Calculated properties

We ran r²SCAN on Ga on Mg's site next to N on O's site in MgO in Fm-3m (charge 0) (remark: such values missed their lab check, which had only other elements; the frozen core may make Mg's shifts 10 to 20% too large) and found that its Mg 2p core-electron binding energy shift ΔCEBE referenced to defect-free bulk (initial-state model, mean of 4 atoms at a distance of 2.3 Å from the defect centre) is -0.34 eV, its initial-state chemical shift of the magnesium 2p binding energy for one atom 3.1 Å from the centre of the defect, referenced to the perfect lattice is -0.17 eV and its Mg 2p core-electron binding energy shift ΔCEBE referenced to defect-free bulk (initial-state model, mean of 4 atoms at a distance of 3.2 Å from the defect centre) is 0.07 eV.